When the bismuth orthoniobate(1 1 1̄) surface in P2/c is calculated with r²SCAN, the surface energy per unit area is 0.4 J m-2.
When the (101) surface of SrCu4Sn2 in I4/mcm is calculated with r²SCAN, the surface energy per unit area is 1.0 J m-2.
We ran r²SCAN on the SnTi₃(0 0 1) surface in Cmcm and found that its surface energy per unit area is 1.6 J m-2.
We ran r²SCAN on the Hf₂MoSn₃Ta₆(1 0 1) surface in Cccm and found that its surface energy per unit area is 1.9 J m-2.
When the (10-1) surface of SrCu4Zn2 in P21/c is calculated with r²SCAN, the surface energy per unit area is 0.9 J m-2.
When the Fe₃ReV₆(101̄4) surface in R3̄m is calculated with r²SCAN, the surface energy per unit area is 2.9 J m-2.
We ran r²SCAN on the N₂NbTa(101̄2) surface in P6̄m2 and found that its surface energy per unit area is 3.2 J m-2.
We ran r²SCAN on the B₂TaTi(1 0 3) surface in Pmmm and found that its surface energy per unit area is 3.2 J m-2.
When the CaIn₄Pb₅(0 0 1) surface in P4/mmm is calculated with r²SCAN, the surface energy per unit area is 0.3 J m-2.
When the MgS₄ScY(1 0 1) surface in Imma is calculated with r²SCAN, the surface energy per unit area is 0.8 J m-2.
We ran r2SCAN+rVV10 on the AgP₃Sn₂(1 1 0) surface in Cmc2₁ and found that its surface energy per unit area is 0.7 J m-2.
When the CaPb₄Te₅(1 3 0) surface in I4/m is calculated with r2SCAN+rVV10, the surface energy per unit area is 0.3 J m-2.
When the B₂LaO₆Sc(101̄4) surface in R3̄ is calculated with r²SCAN (remark: perhaps lowered by a distortion), the surface energy per unit area is 0.8 J m-2.
We ran r²SCAN on the (1-11) surface of Mg2TiO3 in P-1 and found that its surface energy per unit area is 1.6 J m-2.
We ran GGA-PBEsol on the (11-23) surface of LiVO3 in R3c (remark: may be polar) and found that its surface energy per unit area is 0.7 J m-2.
When the Al₂MgTe₄(1 1 1) surface in Pmm2 is calculated with r2SCAN+rVV10, the surface energy per unit area is 0.4 J m-2.